First-principles data

1. Ga-Zn-O in the amorphous phase (Ga:Zn at. ratio 1:1), O atom (bonded to 3 Ga; 3.25 Å from the defect) at interstitial H (charge -1; as a hydroxyl; nearest metals Zn at 2.4 Å, Zn at 2.5 Å, Ga at 2.6 Å, Ga at 2.8 Å and Zn at 3.0 Å): LAK on r²SCAN geometries (remark: such values missed their lab check; a learned potential made the glass; metals trap two of the electrons; includes a lasting rearrangement of the glass) nuclear quadrupole coupling constant C_Q of ¹⁷O 5.79 MHz
2. In-Ga-O in the amorphous phase (In:Ga at. ratio 3:1), O atom (bonded to 3 In; to 4 In without the defect; 3.48 Å from the defect) at an O vacancy (charge +2; the missing O was bonded to 2 In and 1 Ga; nearest metals In at 2.3 Å, Ga at 2.3 Å, In at 2.4 Å, Ga at 3.2 Å and In at 3.4 Å): r²SCAN (remark: such values missed their lab check; a learned potential made the glass; includes a lasting rearrangement of the glass) nuclear quadrupole coupling constant C_Q of ¹⁷O 4.36 MHz, electric field gradient asymmetry parameter 0.79